{"compound": "gaseous c-C4HF7⁺", "system": "doublet, rearranged, cation of: heptafluorocyclobutane", "method": "ωB97X-D3(BJ)", "lowest Hirshfeld (stockholder) charge at any one fluorine centre [e]": -0.02, "highest net charge on an individual fluorine atom from Hirshfeld population analysis [e]": 0.06, "lowest Hirshfeld spin population (Nα − Nβ) on one F atom": 0.00, "maximum Hirshfeld net spin (α − β) at any one fluorine centre": 0.09}
{"compound": "gaseous i-C3F7CN⁺", "system": "doublet, much stretched, cation of: heptafluoroisobutyronitrile", "method": "ωB97X-D3(BJ)", "remark": "DFT may falsely share the charge between the ion's pieces", "lowest Hirshfeld (stockholder) charge at any one fluorine centre [e]": -0.03, "highest net charge on an individual fluorine atom from Hirshfeld population analysis [e]": 0.07, "lowest Hirshfeld (stockholder) charge at any one carbon centre [e]": 0.08, "highest net charge on an individual carbon atom from Hirshfeld population analysis [e]": 0.39, "Hirshfeld charge on N [e]": -0.03, "lowest Hirshfeld spin population (Nα − Nβ) on one F atom": 0.00}
{"compound": "gaseous CF3CH2CF3⁺", "system": "doublet, cation of: 1,1,1,3,3,3-hexafluoropropane", "method": "ωB97X-D3(BJ)", "lowest Hirshfeld (stockholder) charge at any one fluorine centre [e]": -0.04, "highest net charge on an individual fluorine atom from Hirshfeld population analysis [e]": 0.07, "lowest Hirshfeld charge on any C atom not bonded to H [e]": 0.23, "highest Hirshfeld charge among C atoms not bonded to H [e]": 0.37, "net Hirshfeld charge on the CH2 fragment [e]": 0.28, "lowest Hirshfeld spin population (Nα − Nβ) on one F atom": 0.00}